DFT results

SrAg4Sb2 [R-3m] was studied in MACE-MPA-0 (machine-learned potential), where its formation energy equals -0.31 eV per atom.
In6P3SbAs2 [Cm, No. 8] was studied in r2SCAN+D3(BJ)-ATM, where its calculated smallest direct gap equals 0.197 eV.
Within r2SCAN meta-GGA, AlB7N8 [P3m1, No. 156] (+1% biaxial strain in the (0001) plane) (remark: without LO-TO splitting) is found to have a highest zone-center phonon frequency of 1274 cm⁻¹.
Within HSE06 hybrid DFT, IrGe2 [Fm-3m] is found to have a density of states within about 0.2 eV of the Fermi level of 0.371 states/eV per atom.